Simulation summary

| Crystal | Symmetry | Theory | Result |
|---|---|---|---|
| Cu<sub>2</sub>Mg<sub>3</sub>P<sub>3</sub>O<sub>12</sub> | C2/c | r²SCAN | formation energy -2.41 eV per atom |
| Zn<sub>3</sub>Mg<sub>3</sub>La<sub>2</sub>Ge<sub>3</sub> | P-62m | r²SCAN | states at the Fermi level per eV per atom of its element (La 5d) 0.18; states at the Fermi level per eV per atom of its element (La 4f) 0.020; states at the Fermi level per eV per atom of its element (Zn 3d) 0.002; states at the Fermi level per eV per atom of its element (Ge 4s) 0.004; states at the Fermi level per eV per atom of its element (Ge 4p) 0.040 |
| Ga<sub>3</sub>Rh<sub>2</sub>RuSc<sub>3</sub> | P-62m | r²SCAN | bulk modulus 129 GPa |
| PtK<sub>2</sub> | Fm-3m | r²SCAN | electron effective mass 0.52 electron masses |
| CrAsTe<sub>4</sub> | P2/m | r2SCAN+rVV10 | states at the Fermi level 0.35 per eV per atom |
| Cs2CuPS4 | Fddd | r2SCAN+rVV10 | electron density of states mass 0.81 m_e; effective density of conduction states at 300 K 1.8e+19 per cm³; distance to the next conduction band 0.41 eV; hole mass 2.8 m_e; hole density of states mass 4.1 m_e; effective density of valence states at 300 K 2.1e+20 per cm³ |
| Cs2BaP2O7 | P21/c | r2SCAN shifted to the HSE06 gap | onset of direct absorption at 1 per μm 7.36 eV; theoretical onset above band gap 0.89 eV; onset of direct absorption at 10 per μm 7.90 eV; direct absorption at 589 nm 0.00 per μm; efficiency of an ideal solar cell 0.5 μm thick by direct absorption 0.0 % |
| Sn<sub>5</sub>Ca | Immm | r²SCAN | mean Bader charge (Ca) 1.39 e; mean Bader charge (Sn) -0.28 e |